First-principles data

[B2GP-PLYP-D3(BJ)//ωB97X-D3(BJ)] gas-phase dissociative ionization e⁻ + InMeF2 → InF2⁺ + CH3 + 2 e⁻ (remark: not checked against measurements): 0 K thermochemical threshold energy = 11.72 eV
[r²SCAN-D4//ωB97X-D3(BJ)] product complex of the gas-phase reaction Si(CH3)3(NHSi(CH3)3) + Si(O)(OSiH3)3 → Si(CH2)(CH3)2(NHSi(CH3)3) + Si(OH)(OSiH3)3, doublet; second reactant: a molecular model of a non-bridging oxygen, which is an Si-O radical; surface modeled: silica (remark: not checked against measurements): ΔH(298 K) relative to separated reactants = -131.2 kJ mol⁻¹
[DFT (PBEsol)] hcp Ru (10-12)[1-210] symmetrical tilt grain boundary containing Co, substituting for Ru, 2.92 solute atoms per nm² (remark: the functionals differ on the solute's moment): cobalt solute magnetic moment = 0.00 Bohr magnetons
[RPBE ΔSCF on r²SCAN+rVV10 geometries] clean Co(0001) surface, Cl atom (in AlCl; bonded to Al) of reacted AlCl3 (split into AlCl (on Co) and 2 × Cl (on Co)), coverage 1.19 per nm² (remark: its lab check passed, but had no case like this; other products may be lower): EB(Cl 2p3/2) (EF = 0, calibrated to one experimental line) = 198.93 eV
[rev-vdW-DF2] SiHN(C(CH₃)(NCH₃))(CH₃)_ad → SiN(C(CH₃)(NCH₃))(CH₃)_ad + H_ad on CoSi₂(111) (Si termination) (remark: this method missed its lab check): activation energy (Ea) relative to the adsorbed reactant state = 1.06 eV
[DFT (r2SCAN)] amorphous mixed oxide of indium, gallium and zinc in the atomic proportions 3:1:2, O atom (neighbours Ga at 1.86 Å (which has 5 O), Zn at 1.96 Å (4 O), In at 2.08 Å (6 O); 2.16 Å from the defect) at an O vacancy (charge +2; the missing O was bonded to 2 In and 1 Ga; nearest metals In at 2.2 Å, In at 2.5 Å, Ga at 3.0 Å, Ga at 3.1 Å and In at 3.3 Å) (remark: such values missed their lab check; a learned potential made the glass; includes a lasting rearrangement of the glass): oxygen-17 quadrupolar coupling C_Q = 3.63 MHz, asymmetry parameter of the nuclear quadrupole interaction = 0.47
[LAK on r²SCAN geometries] low-density non-crystalline InGaZnO₄ (mass density 5.53 g/cm³), Ga atom (bonded to 4 O; 2.23 Å from the defect) at interstitial H (charge -1; as a hydroxyl; nearest metals Ga at 2.2 Å, Zn at 2.4 Å, In at 2.7 Å, Ga at 2.8 Å and Zn at 2.9 Å) (remark: such values missed their lab check; a learned potential made the glass; metals trap two of the electrons, and in HSE06 such forms are almost never as stable as charge +1; includes a lasting rearrangement of the glass; the sign means little, as η is near 1): C_Q (e²qQ/h) of ⁷¹Ga = -15.4 MHz
[ωB97M-V//ωB97X-D3(BJ)] gas-phase ion-pair formation e⁻ + nPrNH2 → C2H5⁻ + CH2NH2⁺ + e⁻, parent molecule: propylamine (remark: not checked against measurements): 0 K thermochemical threshold energy = 9.88 eV
[r²SCAN+rVV10] w-ZnO:Cd with Cd at 33.3% of cation sites, stress-free, one quasi-random Zn32Cd16O48 cell (remark: this method missed its lab check): high-frequency dielectric constant perpendicular to the c axis = 5.33, ε∞ parallel to c = 5.30
[dielectric-dependent range-separated hybrid r²SCAN] Si on Se's site in free-standing monolayer 2H-MoSe2: lowest-energy charge state for a mid-gap Fermi level = 0.00 e, upper limit of the stable charge-state range = 1 e, most negative stable charge state = -1 e
[PBE0-D3(BJ)//ωB97X-D3(BJ)] gas-phase dissociative ionization e⁻ + Mo(EtCp)(CO)2(NO) → Mo(EtCp)(CO)2 + NO⁺ + 2 e⁻ (remark: not checked against measurements): 0 K thermochemical threshold energy = 13.02 eV
[DFT (r2SCAN)] a-In-Zn-O (cation ratio In:Zn = 1:1), O atom (bonded to 3 In and 1 Zn; 3.74 Å from the defect) at an O vacancy (charge 0; the missing O was bonded to 2 In and 3 Zn; nearest metals Zn at 1.7 Å, In at 2.0 Å, Zn at 2.2 Å, Zn at 2.6 Å and In at 2.6 Å) (remark: such values missed their lab check; a learned potential made the glass; the sign means little, as η is near 1): oxygen-17 quadrupolar coupling C_Q = 2.36 MHz, asymmetry parameter of the nuclear quadrupole interaction = 0.96